Simulation summary

Calculations on Sr2Sn2Se3S (Cm) with PET-OMAD-S (machine-learned potential) yield a volume of 27.8 Å³ per atom.
Calculations on orthorhombic BiNa2Rb (Pmmn) with HISS yield a calculated band gap of 0.48 eV.
With PBEsol, we obtain for a nanosheet of BO3Sb an electron affinity of 2.36 eV.
With PBEsol, we obtain for the (001) surface of Lu2ZrO5 (Cmcm) (5.4 Å film) an electron affinity of 1.64 eV.